DFT results

MoCu2Cl6, neutral copper-site vacancy (VCu) in a sheet, 36-atom cell, from the pure elements; r2SCAN; formation energy: 0.53 eV
Mg3Y3PtGa2 (space group P31m), neutral Y-on-Mg antisite, 27-atom cell, from the pure elements; r2SCAN; formation energy: 0.21 eV
GaZn3ScO6 (space group R3m, #160), neutral gallium-on-zinc antisite defect (GaZn) (site 3 of 3), 33-atom cell, from the pure elements; r2SCAN; formation energy: 0.32 eV
AlNi4Y2Si3 (space group P-4m2, #115), neutral aluminum-on-yttrium antisite defect (AlY), 30-atom cell, from the pure elements; MACE-MPA-0 (machine-learned potential); formation energy: 3.01 eV